Computed values

With HSE06 on r2SCAN+rVV10 geometries, we obtain for an isolated slab with 8 metal-atom layers built from bulk ferroelectric Pca21 Hf0.5Zr0.5O2 in the (101) orientation (polar axis c, Hf and Zr in alternate planes, with 1 × (O added as a peroxide) on each face per 37 Å² cell) (remark: not checked against measurements) a ΔE_bulk of the parent phase relative to the m-phase (P21/c) of 66.5 meV per cation.